triclinic Gd4LuSc3O12 (P-1) by DFT-HSE06 (remark: doubtful: it includes the strain energy of another functional's geometry) → energy of mixing from GdScO3 and GdLuO3 in the Pnma structure 6.161 meV/atom